First-principles data

At the r2SCAN meta-GGA level, Gd4Te7 (P2, no. 3) shows a magnetic moment of 0.0 μB per atom.
At the r2SCAN+rVV10 level, K2Tc3S6 (C2/c, no. 15) shows a magnetic moment of 0.0 μB per atom.
At the HSE06 hybrid DFT level, CuHg2GaTe4 (Pmn2_1, no. 31) shows a theoretical band gap of 0.6 eV.
According to the study of adsorption in HSE06 (starting from r2SCAN's structures), the Zr3NiGe3 (20-1) surface (C2/m, no. 12) has an adsorption energy of O by HSE06 of -1.23 eV.
According to r2SCAN meta-GGA, CdInGaO4 (Cmcm, no. 63) has a volume of 13 Å³ per atom.
At the r2SCAN meta-GGA level, ZrAuAl (Pnma, no. 62) shows a largest atomic moment of 0.29 μB, a magnetisation of 0.11 T, a size of the spin polarisation at Fermi level of 20 % and a lead of parallel spins over the best other order of 13 meV per magnetic atom.
At the r2SCAN meta-GGA level, Ag3PdF6 (P2_1/c, no. 14) shows a bulk modulus of 64 GPa.
According to r2SCAN meta-GGA, the HfTi2AlN (010) surface (Cmcm, no. 63) has an adsorption energy of whole H2O in r2SCAN of -0.97 eV.
Experiment gives BaTi4O9 (Pmmn) a band gap of 3.7 eV and a density of 4.6 g/cm³ (given as specific gravity). At the HSE06 hybrid DFT level, BaTi4O9 (Pmmn, no. 59) shows a theoretical least direct gap of 4.74 eV, a theoretical band gap with spin-orbit coupling of 4.49 eV, a density of 4.53 g/cm³ and an energy above competing phases of 8 meV/atom.
At the r2SCAN meta-GGA level, Sc2Ni3Ge4 (Cmce) shows a formation energy of -0.6 eV per atom.
According to r2SCAN meta-GGA, the (110) surface of Cu2MgSiTeSe3 (Pmn21) has a surface energy of 0.2 J/m².
At the HSEsol level, LaAg5F8 (I-4m2, no. 119) shows a theoretical band gap of 2.6 eV.
According to HSEsol, CrAl15Sb12As4 (R3m, no. 160) has a volume of 27 Å³ per atom.
At the an optimally tuned hybrid with spin-orbit coupling level, SnGe2O6 (C2/c, no. 15) shows a theoretical band gap of 5.5 eV.
At the the study of a defect (r2SCAN+rVV10, against HSE06's band edges) level, a K_i center in Hg3ZnS4 (P-43m, no. 215) shows a defect's formation energy in mid-gap, under the growth that favours it of 1.09 eV and an interstitial's formation energy in mid-gap, from its element of -1.09 eV.
According to derived from HSE06, and from the study of self-trapping (r2SCAN, with the carrier's self-interaction removed), with any spin-orbit correction, Mg2AlAsN4 (P1) has a theoretical band gap, with any spin-orbit shift, less the depth of the self-trapped hole's level of 2.88 eV.
At the r2SCAN meta-GGA level, the Li2CuZn2 (0001) surface (R-3m, no. 166) shows a work function of 2.6 eV.
At the r2SCAN meta-GGA level, FePt3Sb8 (P2/m, no. 10) shows a theoretical band gap of 0.0 eV.
At the r2SCAN meta-GGA level, the YMg16Al12 (110) surface (I-43m, no. 217) shows a work function of 3.8 eV.
According to r2SCAN meta-GGA, the (011) surface of Mg3Cu3Ga8 (Immm) has a surface energy of 0.9 J/m².
According to r2SCAN+rVV10, Cu2HgGeTe3S (Cm, no. 8) has a formation energy of -0.2 eV per atom.
At the r2SCAN meta-GGA level, Sc4Fe3Ga16 (P4/mmm, no. 123) shows a volume of 16 Å³ per atom.
At the r2SCAN+rVV10 level, U2PdC2 (I4/mmm, no. 139) (face: (0 0 1)) shows a surface energy of the lowest termination of (001) of 1.65 J/m² and a work function of the lowest termination of (001) of 2.45 eV.
According to r2SCAN+rVV10, the (21-30) surface of AgCuGa2O4 (P-6m2) has a surface energy of 1.3 J/m².